DFT results

| compound | space group | system | theory | surface energy per unit area [J m⁻²] |
|---|---|---|---|---|
| Ba2Si5N8 | Pmn21 | (010) facet, top layer Si, then 2 N | r²SCAN | 2.00 |
| SrCa3Cu | P21/m | (10-1) facet, top layer Ca, then Ca and Sr | r²SCAN | 0.38 |
| A15 Mo3Ge | - | (110) facet, top layer a half-occupied layer of Ge, then Mo | r²SCAN | 2.48 |
| Ni(OH)2 | P-3m1 | (0001) surface, ending in H over O | r2SCAN+U+rVV10 | 0.35 |
| MgP2 | P43212 | (101) surface, ending in Mg (out of MgP) over P (out of MgP) and P | r²SCAN | 0.82 |
| Ir3Si | I4/mcm | (101) facet, top layer Ir, then IrSi | r²SCAN | 2.46 |
| Bi2(SeO3)2(SeO4) | C2/c | (100) facet, top layer O, then O and Bi | r²SCAN | 0.39 |
| AgMo3O6(PO4)2 | P21/m | (100) surface, ending in Ag over O | r2SCAN+U | 0.14 |
| Cd2Ge2AsP3 | C2 | (100) surface, ending in half a plane of P over CdGe | r²SCAN | 0.81 |
| BaPdAuIn2 | P4/nmm | (101) surface, ending in Au over In | r²SCAN | 0.85 |
| Sr4Ti4O11 | Amm2 | (100) facet, top layer a half-occupied layer of Sr2O, then O | r²SCAN | 1.13 |
| YbMg2Sb2 | P-3m1 | (0001) facet, top layer Mg, then Sb | r2SCAN+rVV10 | 0.70 |
| AuP10 | P-1 | (-111) surface, ending in Au2P over 2 P | r2SCAN+rVV10 | 0.25 |
| YGa2 | P6/mmm | (10-10) facet, top layer a half-occupied layer of Y, then Ga | r²SCAN | 1.50 |
| K2GeF6 | P63mc | (11-20) facet, top layer 2 F, then K2GeF2 | r²SCAN | 0.27 |
| cubic perovskite RbCdF3 | - | (110) facet, top layer a half-occupied layer of F, then RbCdF | r²SCAN | 0.53 |